Calculated properties

According to HISS, a Sc$_2$InSe(11$\bar{2}$0) slab (R$\bar{3}$m, No. 166) (7.3 Å thick) has a calculated bandgap energy of 0.00 eV.

At the SG4 level, a beta-SrHN(001) slab (11.1 Å thick) shows a calculated bandgap energy of 1.22 eV.

According to hybrid DFT (HSE06), SrPbZnReO$_6$ (I$\bar{4}$, No. 82) has a calculated bandgap energy of 0.00 eV.

At the hybrid DFT (HSE06) level, a FePd$_3$Au(001) slab (C2/c, No. 15) (4.5 Å thick) shows a calculated bandgap energy of 0.00 eV.

According to HSEsol, NbW$_2$S$_3$Te$_2$Se (Cm, No. 8) has a calculated bandgap energy of 0.00 eV.

According to HSEsol, an ordered In$_{0.4}$Al$_{0.6}$P(100) slab (C2, No. 5) (13.3 Å thick) has a calculated bandgap energy of 1.70 eV.

According to GW (G₀W₀@r²SCAN), In$_6$TeSeF$_{14}$ (Cm, No. 8) has a calculated bandgap energy of 4.68 eV.

According to DFT (r2SCAN), an AuZn$_5$(10$\bar{1}$0) slab (P$\bar{6}$2m, No. 189) (16.5 Å thick) has a calculated bandgap energy of 0.00 eV.

At the hybrid DFT (HSE06) level, a SrMgPtGa$_2$(100) slab (Imm2, No. 44) (6.5 Å thick) shows a calculated bandgap energy of 0.00 eV.

At the HSEsol level, Ba2Zr3O8 (C2/m) shows a calculated bandgap energy of 5.42 eV.

At the DFT (r2SCAN) level, a (10$\bar{1}$1)-oriented film of Ti$_2$Ta (roughly 9 Å in thickness, outermost Ti sites occupied by Hf) shows a calculated bandgap energy of 0.00 eV.

At the hybrid DFT (HSE06) level, Zr$_6$MoWN$_{12}$ (Cm, No. 8) shows a calculated bandgap energy of 2.58 eV.

At the MS-B86bl level, a GeTe$_2$(001) slab (C2/c, No. 15) (20.1 Å thick) shows a calculated bandgap energy of 0.42 eV. As measured, GeTe2 (phase not stated) has an optical gap of 0.82 eV (film, annealed at 100 °C, partly crystallised, Tauc plot).

At the DFT (r2SCAN) level, a Ba$_3$Pt$_7$Ga$_2$(100) slab (C2/m, No. 12) (9.2 Å thick) shows a calculated bandgap energy of 0.00 eV.

At the N12-SX level, a (110) film of K2Li2SnTe4 (about 9 Å thick (on the ordered crystal's own axes), with S for the outermost Te) shows a calculated bandgap energy of 2.37 eV.

According to HSE12s, a sheet of LaAuSTe (R-3m) (1 layer) (remark: doubtful) has a calculated bandgap energy of 0.54 eV.

At the hybrid DFT (HSE06) level, a BaIrCu(100) slab (C2/m, No. 12) (5.3 Å thick) shows a calculated bandgap energy of 0.00 eV.

At the hybrid DFT (HSE06) level, an Au$_5$Ag$_2$(110) slab (C2/c, No. 15) (9.3 Å thick) shows a calculated bandgap energy of 0.00 eV.

At the r²SCAN+D3(BJ) level, a Ti$_4$VN$_4$(001) slab (I4/m, No. 87) (6.3 Å thick) shows a calculated bandgap energy of 0.00 eV.

At the HISS level, K2NiF4-type Ca2SiO4 (I4/mmm) shows a calculated bandgap energy of 7.07 eV.

According to DFT-PBEsol, Ru$_5$NiIr$_5$Co (Imm2, No. 44) has a calculated bandgap energy of 0.00 eV.

At the hybrid DFT (HSE06) level, a CaLaNiCu(110) slab (Amm2, No. 38) (4.3 Å thick) shows a calculated bandgap energy of 0.00 eV.

At the DFT (r2SCAN) level, a Ni$_5$Ge(100) slab (Cmmm, No. 65) (10.6 Å thick) shows a calculated bandgap energy of 0.00 eV.

According to DFT-PBEsol, Ti2CoAl (R3m) has a calculated bandgap energy of 0.00 eV.